Calculated properties

MoWO4 (space group Cmmm), (010) facet, t_film = 7.0 Å | r2SCAN | WF: 5.46 eV
NiCo2Fe (space group Pmm2) | PBE | near-Fermi-level density of states (DOS, window half-width ≈ 0.4 eV): 1.065 states/eV per atom | spin polarization ratio near the Fermi energy: -41.64 % | maximum atom-resolved spin moment: 2.463 Bohr magnetons